PET-OMat-S (machine-learned potential) run on CoIrNi2Si8 in C2/m finished: transverse speed of sound in a polycrystal = 2.627 km/s, elastic Debye temperature = 368.8 K
PET-OMat-S (machine-learned potential) run on As1 Bi1 Hf3 P1 Ru3 in No. 174 finished: transverse speed of sound in a polycrystal = 2.236 km/s, elastic Debye temperature = 287.9 K
PET-MAD-S 1.6 (machine-learned potential) run on C4 Hf4 N1 Zr1 in No. 44 finished: transverse speed of sound in a polycrystal = 3.834 km/s, elastic Debye temperature = 543.1 K
PBEsol run on Ba2TeS5 in Cmm2 finished: transverse speed of sound in a polycrystal = 2.456 km/s, elastic Debye temperature = 277.8 K
PET-OMat-S (machine-learned potential) run on C3 Si1 in No. 44 finished: transverse speed of sound in a polycrystal = 8.166 km/s, elastic Debye temperature = 1329 K
PBEsol run on Ba1 Ca1 H6 Li2 in No. 225 finished: transverse speed of sound in a polycrystal = 4.013 km/s, elastic Debye temperature = 590.8 K
PBEsol run on Al1 Cu2 In1 O4 in No. 164 finished: transverse speed of sound in a polycrystal = 2.858 km/s, elastic Debye temperature = 421.0 K
PBEsol run on CeZr3O8 in Pm-3m finished: transverse speed of sound in a polycrystal = 3.897 km/s, elastic Debye temperature = 577.3 K
PET-OMat-S (machine-learned potential) run on Al6 Ni1 Pt3 Ru2 in No. 8 finished: transverse speed of sound in a polycrystal = 2.598 km/s, elastic Debye temperature = 361.8 K
GFN1-xTB (tight binding) run on Al1 As1 Ga3 In1 P4 in No. 8 finished: transverse speed of sound in a polycrystal = 2.970 km/s, elastic Debye temperature = 347.4 K
GFN1-xTB (tight binding) run on As1 Ga4 P3 in No. 215 finished: transverse speed of sound in a polycrystal = 2.919 km/s, elastic Debye temperature = 341.2 K
MACE-MPA-0+D3(BJ) (machine-learned potential) run on Ga2 In1 O6 Sc1 in No. 146 finished: transverse speed of sound in a polycrystal = 3.518 km/s, elastic Debye temperature = 526.9 K